Relaxed structures from a DFT study of an ordered monolayer of the aminosilane C15H33NSi (O-H* + R-SiMe2(NMe2) → O-SiMe2R* + HNMe2, R = undec-10-enyl) on hydroxylated α-Al2O3(0001), with 15.3 bridging OH per nm²

They can include metastable forms, forms that only their symmetry keeps from distorting, and reference structures, such as a clean host or a free molecule. Many lattices were held, and may come from another functional. Learned potentials proposed many of the starting structures, and made any amorphous part.

A slab (35 Al, 15 H and 60 O atoms), relaxed in rev-vdW-DF2 with the first 25 atoms held:
110
Lattice="-9.881 7.7793 0 -2.6948 -7.7793 0 0 0 42" pbc="T T F"
Al -2.694 -7.779 1
Al -3.592 -3.111 1
Al -8.084 -1.556 1
Al -4.49 1.556 1
Al -8.982 3.112 1
O -5.887 -5.154 1.137
O -3.316 -4.77 1.137
O -7.807 -3.214 1.137
O -5.167 -2.522 1.137
O -2.294 -2.043 1.137
O -9.658 -0.966 1.137
O -6.786 -0.487 1.137
O -4.214 -0.102 1.137
O -1.574 0.59 1.137
O -11.277 1.069 1.137
O -8.705 1.453 1.137
O -6.065 2.146 1.137
O -10.557 3.702 1.137
O -7.684 4.181 1.137
O -9.604 6.121 1.137
Al -1.796 -5.186 2.002
Al -6.287 -3.63 2.002
Al -2.694 -0.518 2.002
Al -7.185 1.038 2.002
Al -8.084 5.705 2.002
Al -4.491 -5.704 2.3
Al -0.899 -2.592 2.3
Al -5.388 -1.037 2.301
Al -9.88 0.519 2.3
Al -6.286 3.631 2.301
O -2.911 -6.158 3.298
O -4.888 -4.113 3.298
O -2.079 -3.736 3.299
O -6.567 -2.178 3.299
O -3.811 -1.49 3.299
O -1.296 -1 3.294
O -11.06 -0.62 3.3
O -8.303 0.069 3.304
O -5.788 0.557 3.298
O -2.976 0.933 3.297
O -10.278 2.112 3.3
O -7.468 2.489 3.299
O -4.709 3.178 3.301
O -9.201 4.735 3.299
O -6.684 5.227 3.297
Al -3.594 -3.114 4.189
Al -8.078 -1.558 4.183
Al -0.003 0 4.178
Al -4.488 1.553 4.182
Al -8.982 3.113 4.174
Al -1.799 -5.185 4.637
Al -6.286 -3.631 4.643
Al -2.7 -0.522 4.641
Al -7.186 1.038 4.642
Al -8.083 5.709 4.636
O -3.316 -4.563 5.509
O -7.807 -2.987 5.504
O -4.977 -2.644 5.51
O -2.48 -2.156 5.498
O -9.472 -1.073 5.506
O -6.968 -0.591 5.511
O -4.218 0.12 5.5
O -1.389 0.476 5.5
O -11.465 0.967 5.514
O -8.713 1.681 5.513
O -5.882 2.036 5.508
O -3.377 2.517 5.508
O -10.372 3.593 5.51
O -7.858 4.076 5.496
O -9.605 6.345 5.494
Al -4.491 -5.713 6.438
Al -0.899 -2.58 6.439
Al -5.375 -1.051 6.438
Al -9.885 0.521 6.425
Al -6.274 3.635 6.433
Al -3.583 -3.114 6.797
Al -8.104 -1.519 6.784
Al -0.033 -0.01 6.777
Al -4.515 1.572 6.781
Al -8.984 3.152 6.761
O -6.563 -2.025 7.63
O -1.184 -1.107 7.638
O -11.044 -0.451 7.613
O -2.969 1.086 7.623
O -7.46 2.642 7.627
O -3.13 -6.277 7.712
H -2.287 -5.783 7.729
O -4.731 -4.236 7.679
H -6.834 -4.049 7.713
O -2.037 -3.47 7.693
O -4.004 -1.571 7.675
H -3.228 -0.962 7.712
O -8.516 0.025 7.686
O -5.648 0.439 7.674
H -7.747 0.645 7.714
O -10.191 2.069 7.688
O -4.906 3.109 7.688
O -9.373 4.676 7.665
O -6.544 5.121 7.674
H -8.608 5.298 7.695
H -1.581 -4.291 7.958
H -4.345 -4.5 8.533
H -0.958 -1.487 8.504
H -5.253 0.149 8.515
H -2.778 1.309 8.548
H -9.804 1.762 8.529
H -7.283 2.899 8.545
H -6.145 4.825 8.512
H -6.358 -1.8 8.55
H -10.856 -0.305 8.552
